Simulation summary

YCuOTe (P4/nmm)
functional: HISS
bulk modulus: 81 GPa

MnRuNiAl (F-43m)
functional: HSE06 hybrid DFT
bulk modulus: 164 GPa

HfTaZnGa (I-4m2)
functional: DFT (PBEsol)
bulk modulus: 148 GPa

SrMgCu2Si2 (P-3m1)
functional: HSEsol
bulk modulus: 76 GPa